When a two-dimensional structure of CdI2-type SnSe₂ (3 ML) is calculated with LDA, the cleaving energy is 0.21 J/m².